First-principles data

crystal & space group & theory & remark & enthalpy of mixing ΔH$_{mix}$ from the R-3 end members MgHfO$_{3}$ and MgZrO$_{3}$ [meV per atom] \\
\hline
Mg2HfZrO6 & R3 & PBEsol & doubtful: it includes the strain energy of another functional's geometry & 0.049 \\